crystal & system & functional & remark & log10 of the site-normalized net reaction rate in s⁻¹ at 150 °C, with competing channels neglected & log10 of the site-normalized net reaction rate in s⁻¹ at 250 °C, with competing channels neglected & log10 of the site-normalized net reaction rate in s⁻¹ at 350 °C, with competing channels neglected \\
\hline
amorphous SiO$_2$ with 4.1 OH/nm² & reaction O-H* + Ru(EtCp)2 → O-Ru(EtCp)* + EtCpH (Ru(EtCp)2 = bis(ethylcyclopentadienyl)ruthenium) at a full inhibitor layer of CF3COOH (bound by CF3COOH + OH* → C2O2F3* + H2O; 3.4 per nm²), less one molecule per cell,, in-plane cell area 1.45 nm², pressure of the gas 10 Pa & transition-state theory on rev-vdW-DF2//r2SCAN+rVV10 & not checked against measurements; an unconfirmed saddle; one patch of a glass that a learned potential made; the separated products may be too high; the slab has a lower form; with estimated vibrations & -26.4 & -22.0 & -19.0 \\